DFT results

orthorhombic Li$_2$Si$_3$O$_7$ (Cmc2$_1$) was studied in r2SCAN meta-GGA, where its mass density equals 2.49 g/cc, its decomposition energy (negative if stable) equals 21 meV/atom and its cohesion energy equals 5.95 eV per atom. Within Boltzmann transport with scattering in proportion to the density of states (r2SCAN's bands fitted to HSE06's, with spin-orbit coupling), delafossite ScCuO$_2$ (R-3m) (temperature: 600, bands: hse06, doping: 21) is found to have an n-type Seebeck coefficient S (n = 10²¹ cm⁻³, T = 600 K, τ⁻¹ ∝ DOS) of -66 uV/K and a thermopower at 600 K for hole doping of 10²¹ cm⁻³ in the DOS scattering model of 263 uV/K. Within HSE06 hybrid DFT, tetragonal Be$_4$ZnTe$_5$ (I-4) is found to have a computed smallest direct gap of 3.29 eV. Within phonons at Γ and the response to a field (r2SCAN+rVV10), tetragonal ZnAg$_2$GeTe$_4$ (I-4) (temperature: 900, bands: hse06, carriers: holes, doping: 19) is found to have a static dielectric constant used in AMSET of 13.7 and an effective polar optical phonon energy ħω_po of 19 meV.